Co2FeCd (space group P4/mmm) by PBE -> net magnetic moment 1.35 μB/atom
ScBi2FeO6 (space group R3), +2.25% shear strain between [11-20] and [0001] by LDA+U (remark: not the ground state) -> net magnetic moment 0.50 μB/atom
PbNi2O3 (space group Cmmm), external pressure of 6 GPa by PBEsol -> net magnetic moment 0.09 μB/atom
Mn3FeP4 (space group Pm) by PBE -> net magnetic moment 0.57 μB/atom
Mo2Co3Pt3 (space group Pmmm) by r2SCAN -> net magnetic moment 0.61 μB/atom
MnMoB2 (space group I-4m2) by PBE -> net magnetic moment 0.44 μB/atom
Rh3Co3Al2 (space group P-6m2) by revPBE -> net magnetic moment 0.67 μB/atom
CoPd (space group P-6m2), lattice parameters set to CoCu values by LAK -> net magnetic moment 1.10 μB/atom; vs experiment: unstrained CoPd (phase not stated): saturation moment per atom 1.16 μB